We ran TASK on V_O+H near the SiO₂/Si₀.₇₅Ge₀.₂₅(110) interface, with the Si₀.₇₅Ge₀.₂₅ strained to Si (d_int = 0.3 Å (in a-SiO₂, from interface #1)) (remark: one site in one model; the same calculation in HSE06 missed its lab check) and found that its (+1/0) charge transition level above the VBM of Si₀.₇₅Ge₀.₂₅ is 0.18 eV and its (0/-1) charge transition level above the VBM of Si₀.₇₅Ge₀.₂₅ is 0.53 eV.